First-principles data

Formula & Symmetry & Method & Heat of formation [eV/atom] & observed \\
\hline
CrTiBr6 & P-31c & r²SCAN+rVV10 & -1.25 & - \\
hexagonal GeSb₄Te₇ & - & r²SCAN+D4 & -0.11 & formation enthalpy = -135.32 kJ/mol (layered tetradymite-like, 298 K, silver-saturated, extrapolated from 455-505 K, EMF of galvanic cells) \\